[r2SCAN+rVV10] orthorhombic RuAs₂(101) with a cubic CdSe(100) overlayer: work per unit area to separate the interface into two free surfaces = 1.24 J m-2, shortest interatomic distance across the interface = 2.39 Å, potential step due to the interface dipole = 1.08 eV
[r2SCAN+rVV10] rhombohedral CuGaO₂(01-12) with a tetragonal TiAl₃(001) overlayer (remark: this method failed a lab check: work of separation): work per unit area to separate the interface into two free surfaces = 2.06 J m-2
[r2SCAN+rVV10] tetragonal ZnGeAs₂(101) with a hexagonal AuSn(10-10) overlayer (remark: this method failed a lab check: work of separation): work per unit area to separate the interface into two free surfaces = 1.06 J m-2
[r2SCAN+rVV10] CuPd(110) on BN(0001) (layered boron nitride structure) (remark: this method failed its lab check): reversible work per unit area to separate the interface into two free surfaces = 0.59 J m-2, W_ad (capped at 2γ_metal) = 0.59 J m-2, Young–Dupré contact angle = 134 degrees
[r2SCAN+rVV10] R-3m Bi4Te3(10-14) on F-43m AlSb(111)B: work per unit area to separate the interface into two free surfaces = 0.76 J m-2, shortest interatomic distance across the interface = 2.62 Å, potential step due to the interface dipole = -0.35 eV
[r2SCAN+rVV10] trigonal Pr₂O₃(0001) with a tetragonal ScVO₄(100) overlayer: work per unit area to separate the interface into two free surfaces = 1.36 J m-2, shortest interatomic distance across the interface = 1.99 Å, potential step due to the interface dipole = 1.10 eV
[r2SCAN+rVV10] P63/mmc Hf(0001) on R-3 ZnSnF6(01-12) (remark: this method failed a lab check: work of separation): work per unit area to separate the interface into two free surfaces = 3.94 J m-2
[r2SCAN+rVV10] zinc-blende ZnTe(110) with a zircon-type HfSiO₄(100) overlayer: work per unit area to separate the interface into two free surfaces = 0.74 J m-2, shortest interatomic distance across the interface = 2.04 Å, potential step due to the interface dipole = -0.14 eV
[r2SCAN+rVV10] Cu₃Au(111) bonded to La₂SiO₅(−101) (X1 oxyorthosilicate type) (remark: this method failed a lab check: a work of adhesion's change between two substrates): reversible work per unit area to separate the interface into two free surfaces = 0.94 J m-2, W_ad (capped at 2γ_metal) = 0.94 J m-2, Young–Dupré contact angle = 115 degrees
[r2SCAN+rVV10] hexagonal WSe₂(0001) with a cubic HfC(100) overlayer (remark: this method failed a lab check: work of separation): work per unit area to separate the interface into two free surfaces = 0.53 J m-2
[r2SCAN+rVV10] R-3m Bi2Te3(0001) on R-3 ZnTiO3(0001): work per unit area to separate the interface into two free surfaces = 0.41 J m-2, shortest interatomic distance across the interface = 2.93 Å, potential step due to the interface dipole = -0.61 eV
[r2SCAN+rVV10] trigonal PtS₂(0001) with a trigonal Ge₂Sb₂Te₅(0001) overlayer: work per unit area to separate the interface into two free surfaces = 0.29 J m-2, shortest interatomic distance across the interface = 3.45 Å, potential step due to the interface dipole = -0.69 eV